Calculated properties

When a neutral C interstitial defect in As2GaSe3Y6 [C2/m] (cell size N_atoms = 36) is calculated with PBEsol (remark: doubtful: it relaxed to a cell whose proportions differ from the given one's by over 8%), the electronic DOS in a window of about ±0.4 eV centered on the Fermi energy is 0.304 states/eV per atom. We ran PBEsol on a neutral Ba vacancy in BaCu2P2 [P4/nmm] (30-atom cell) and found that its electronic DOS in a window of about ±0.4 eV centered on the Fermi energy is 0.404 states/eV per atom.